Calculated properties

Within r²SCAN+rVV10//rev-vdW-DF2, the reaction H2* + I* → HI* + H* on Si-terminated TaSi2(10-12) (remark: not checked against measurements; the surface itself rearranges) is found to have a reaction energy (each species adsorbed separately) of 0.98 eV. gaseous AlH2(nBu)⁻ (doublet, anion of: butyldihydridoaluminium) was studied in ωB97X-D3(BJ), where its zero-point energy equals 3.621 eV. Within r²SCAN, an O atom (bonded to 1 In and 2 Ga; 3.38 Å from the defect) at an O vacancy holding one H (charge -1; as H on metal; the missing O was bonded to 1 In, 1 Ga and 2 Zn; nearest metals Ga at 1.7 Å, Zn at 1.9 Å, In at 2.4 Å, Zn at 2.5 Å and Ga at 3.5 Å) in InGaZnO₄ (amorphous, quench rate = 3 K/ps) (remark: not checked against measurements; a learned potential made the glass; it may ionize in a larger cell; metals trap two of the electrons, and in HSE06 such forms are almost never as stable as charge +1; without the cell's charged background, about 0.2 eV higher per unit of positive charge; with the core hole its sign may differ) is found to have an initial-state O 1s binding-energy shift (relative to its element's mean in the defect-free film) of 0.01 eV and an initial-state O 1s binding-energy shift (relative to the same atom without the defect) of -0.05 eV. A free-standing 0.18 nm thick (010) film of TiSi (space group #62) (conduction along [100] at 300 K, thickness of 1 atomic plane) was studied in RPBE on rescaled r²SCAN geometries (remark: not checked against measurements; partly reconstructed from the ideal cut; functionals differ widely on its moments), where its ballistic conductance per width (Fermi level shifted by -0.2 eV) equals 0.740 G₀/nm, its ballistic conductance per width (Fermi level shifted by -0.1 eV) equals 0.379 G₀/nm, its ballistic conductance per width (Fermi level shifted by +0.1 eV) equals 0.294 G₀/nm and its ballistic conductance per width (Fermi level shifted by +0.2 eV) equals 1.38 G₀/nm. the gas-phase ion-pair formation e⁻ + InMe3(C2H4) → InMe2(C2H4)⁺ + CH3⁻ + e⁻ was studied in CCSD(T)//ωB97X-D3(BJ) (remark: not checked against measurements), where its thermochemical threshold energy at 0 K equals 8.15 eV. Within ωB97M(2)//PBE0-D3(BJ), the gas-phase reaction Cu(thd)2 + H2 → CuH(thd) + Hthd (thd: 2,2,6,6-tetramethyl-3,5-heptanedionato) (remark: not checked against measurements; the saddle lies below the separated products; oxidative addition wasn't searched) is found to have an activation enthalpy at 298 K (one step, from separated reactants) of 132.0 kJ/mol. Mo(NtBu)2(NMe2)2 adsorbed on bare Cu(111) (adsorbed without dissociation, 0.67/nm²) was studied in rev-vdW-DF2, where its shortest bond from adsorbate N to surface Cu equals 2.13 Å. A surface Si atom (bonded to 3 Si, and to C of the adsorbate; 0.4 Å below the adsorbate-free surface's top heavy atom) beside intact adsorbed CO2 on bare (100)-oriented silicon surface with asymmetric dimers in a primitive (2×2) pattern (areal coverage of 0.85 per square nanometer) was studied in r²SCAN ΔSCF on r²SCAN+rVV10 geometries, where its core-level Si 2p3/2 binding energy (from the vacuum level of the adsorbate-free surface, calibrated to one measured line) equals 104.37 eV, its core-level Si 2p3/2 binding-energy shift (relative to the substrate's own line) equals 0.12 eV, its initial-state part of the Si 2p3/2 shift (relative to the substrate's own line) equals 0.01 eV and its final-state (screening) part of the Si 2p3/2 shift (relative to the substrate's own line) equals 0.11 eV. A Ga atom (bonded to 4 O at 1.80 to 1.87 Å) (the 4th highest in coupling of 4 such) in a-InGaZnO (In:Ga:Zn = 1:3:6) (non-defective cell, melt-quench realization 3) was studied in HSE06 on r²SCAN geometries (remark: such values missed their lab check; a learned potential made the glass), where its quadrupole coupling C_Q of ⁷¹Ga equals 12.1 MHz. Within PBEsol on rescaled r²SCAN geometries, a free-standing 0.59 nm thick (001) film of NbAs (space group #109) (4 atomic layers thick, inequivalent surfaces, Nb termination on top, T = 300 K, current ∥ the more conductive in-plane ⟨100⟩ axis) (remark: not checked against measurements) is found to have a ballistic conductance per width (Fermi level shifted by -0.2 eV) of 5.33 G₀/nm, a ballistic conductance per width (Fermi level shifted by -0.1 eV) of 4.74 G₀/nm, a ballistic conductance per width (Fermi level shifted by +0.1 eV) of 4.70 G₀/nm and a ballistic conductance per width (Fermi level shifted by +0.2 eV) of 3.23 G₀/nm. Within r²SCAN-D4//ωB97X-D3(BJ), the gas-phase dissociative electron attachment e⁻ + Te(NCO)2 → Te(NCO) + NCO⁻ (remark: not checked against measurements) is found to have a thermochemical threshold energy at 0 K of -0.95 eV. One impact of a neutral 25 eV He atom on adsorbate-free W(100) (incident along the normal, on a line that passes 0.46 Å from W at the top and 1.80 Å from W 1.5 Å below the top, slab at 0 K) was studied in r²SCAN molecular dynamics (remark: not checked against measurements; one trajectory, not a mean), where its exit angle of the reflected He (from the normal) equals 58 degrees and its scattering angle of the reflected He (from its incident direction) equals 122 degrees. Within HSE, wurtzite GaN with 8.33% Be and 8.33% Si on the cation sublattice (cell and ions relaxed to zero stress, single Ga₄₀Be₄Si₄N₄₈ SQS cell) (remark: not checked against measurements) is found to have an electromechanical coupling kt² of 1.0 %. Within detailed balance with unit sticking on optB88-vdW//rev-vdW-DF2, CH₂CCH₂* on Mo(321) (remark: the same calculation in rev-vdW-DF2 missed its lab check on binding energies) is found to have a log10 of the desorption rate constant in s⁻¹ (200 °C) of -12.4, a log10 of the desorption rate constant in s⁻¹ (300 °C) of -7.1 and a log10 of the desorption rate constant in s⁻¹ (400 °C) of -3.5. Within transition-state theory on HSE06-D3(BJ)//r²SCAN+rVV10 (no better than guessing on published processes), the initial uptake of MoOF4 with no inhibitor on wurtzite CoO(0001) with 5.7 bridging OH per nm² (a model of cobalt's native oxide) versus amorphous SiO2 with 4.1 OH per nm² (at 10 Pa precursor) (remark: r2SCAN+rVV10 missed its lab check on sticking probabilities; first steps on ideal surfaces, not a film's selectivity; one patch of a glass that a learned potential made; the slab has a lower form; this approach missed its lab check on selectivity; uptake on oxidised Co may be too high) is found to have a log10 of the uptake rate on oxidised Co over that on SiO2 (250 °C) of 0.2 and a log10 of the uptake rate on oxidised Co over that on SiO2 (400 °C) of 1.0. Within r²SCAN, the Pᵢ defect in tetragonal PbTiO₃ (space group #99) is found to have a distance from the P atom to its nearest neighbour, O (charge +5) of 1.62 Å, a distance from the P atom to its nearest neighbour, O (charge +4) of 1.64 Å, a distance from the P atom to its nearest neighbour, O (charge +3) of 1.69 Å and a distance from the P atom to its nearest neighbour, O (charge -1) of 1.67 Å.